Simulation summary

Q: What does r2SCAN meta-GGA give for S on C's site next to a vacancy of C in 4H-SiC (P63mc) (4H polytype, charge +2, Cs symmetry, atom: the defect's S, with 4 Si as neighbours)?
A: The single-atom (Einstein) wavenumber (stiffest axis, with all other atoms held) is 406 cm-1, the single-atom (Einstein) wavenumber (middle axis, with all other atoms held) is 402 cm-1 and the single-atom (Einstein) wavenumber (softest axis, with all other atoms held) is 338 cm-1.

Q: What does r2SCAN meta-GGA give for a defect pair of antisite As on the Ga sublattice and N at the As position (As_Ga–N_As) in GaAs (charge 0, C3v symmetry, atom: the defect's N, with 3 Ga as neighbours)?
A: The single-atom (Einstein) wavenumber (stiffest axis, with all other atoms held) is 597 cm-1, the single-atom (Einstein) wavenumber (middle axis, with all other atoms held) is 597 cm-1 and the single-atom (Einstein) wavenumber (softest axis, with all other atoms held) is 244 cm-1.

Q: What does RPBE at r²SCAN's lattice give for Ag on Zn's site next to Na on Zn's site in wurtzite ZnO (P63mc) (charge 0, Cs symmetry, atom: the defect's Na, with 4 O as neighbours)?
A: The single-atom (Einstein) wavenumber (stiffest axis, with all other atoms held) is 301 cm-1.

Q: What does r2SCAN meta-GGA give for Si on Al's site next to Si on Al's site in zinc-blende AlAs (F-43m) (charge 0, Cs symmetry, atom: the defect's Si with the shorter distance to its nearest As, with 4 As as neighbours) (remark: the defect has a further local mode, which wasn't calculated)?
A: The single-atom (Einstein) wavenumber (stiffest axis, with all other atoms held) is 362 cm-1, the single-atom (Einstein) wavenumber (middle axis, with all other atoms held) is 331 cm-1 and the single-atom (Einstein) wavenumber (softest axis, with all other atoms held) is 330 cm-1.

Q: What does GGA-PBEsol give for Cl on Se's site next to Ta on W's site in 2H-WSe2 (P63/mmc) (2H polytype, at the measured lattice, charge 0, Cs symmetry, atom: the defect's Cl, with 2 W and 1 Ta as neighbours)?
A: The single-atom (Einstein) wavenumber (stiffest axis, with all other atoms held) is 282 cm-1.

Task: estimate the r2SCAN meta-GGA result for a defect pair of C at the O position and La at the Hf position (C_O–La_Hf) in monoclinic HfO₂ (P2₁/c, monoclinic) (charge 0, at a 4-fold site of O, C1 symmetry, atom: the defect's C, with 1 O, 3 Hf and 1 La as neighbours).
Answer: single-atom (Einstein) wavenumber (stiffest axis, with all other atoms held) 805 cm-1, single-atom (Einstein) wavenumber (middle axis, with all other atoms held) 786 cm-1 and single-atom (Einstein) wavenumber (softest axis, with all other atoms held) 447 cm-1

Q: What does r2SCAN meta-GGA give for a defect pair of Be at the Ga position and a vacancy on the N sublattice (Be_Ga–V_N) in GaN (charge +2, Cs symmetry, atom: the defect's Be, with 3 N as neighbours)?
A: The single-atom (Einstein) wavenumber (stiffest axis, with all other atoms held) is 690 cm-1, the single-atom (Einstein) wavenumber (middle axis, with all other atoms held) is 667 cm-1 and the single-atom (Einstein) wavenumber (softest axis, with all other atoms held) is 540 cm-1.

Task: estimate the r2SCAN meta-GGA result for a defect pair of Al at the La position and the H interstitial (Al_La–Hᵢ) in hexagonal La₂O₃ (P3̄m1, trigonal) (charge +1, C1 but nearly Cs symmetry, atom: the defect's Al, with 4 O as neighbours).
Answer: single-atom (Einstein) wavenumber (stiffest axis, with all other atoms held) 524 cm-1, single-atom (Einstein) wavenumber (middle axis, with all other atoms held) 498 cm-1 and single-atom (Einstein) wavenumber (softest axis, with all other atoms held) 468 cm-1

Q: What does PBEsol at r²SCAN's lattice give for N at the O position (N_O) in beta-Ga₂O₃ (C2/m, monoclinic) (charge +1, at a 3-fold site of O, Cs symmetry, atom: the defect's N, with 1 O and 3 Ga as neighbours)?
A: The single-atom (Einstein) wavenumber (stiffest axis, with all other atoms held) is 634 cm-1.

Task: estimate the r2SCAN meta-GGA result for a defect pair of N at the S position and the H interstitial (N_S–Hᵢ) in tungstenite (WS₂) (P6₃/mmc, hexagonal) (2H polytype, at the measured lattice, charge 0, C3v symmetry, atom: the defect's H, with 1 N as neighbours).
Answer: single-atom (Einstein) wavenumber (stiffest axis, with all other atoms held) 3348 cm-1, single-atom (Einstein) wavenumber (middle axis, with all other atoms held) 877 cm-1 and single-atom (Einstein) wavenumber (softest axis, with all other atoms held) 870 cm-1

Q: What does r2SCAN meta-GGA give for a native B interstitial (Bᵢ) in c-BN (charge +1, D2d symmetry, atom: the defect's B, with 2 N and 1 B as neighbours)?
A: The single-atom (Einstein) wavenumber (stiffest axis, with all other atoms held) is 1321 cm-1, the single-atom (Einstein) wavenumber (middle axis, with all other atoms held) is 1089 cm-1 and the single-atom (Einstein) wavenumber (softest axis, with all other atoms held) is 624 cm-1.

Q: What does r2SCAN meta-GGA give for the H interstitial (Hᵢ) in alpha-quartz GeO₂ (charge +1, C1 symmetry, atom: the defect's H, with 1 O as neighbours)?
A: The single-atom (Einstein) wavenumber (stiffest axis, with all other atoms held) is 3165 cm-1, the single-atom (Einstein) wavenumber (middle axis, with all other atoms held) is 1198 cm-1 and the single-atom (Einstein) wavenumber (softest axis, with all other atoms held) is 665 cm-1.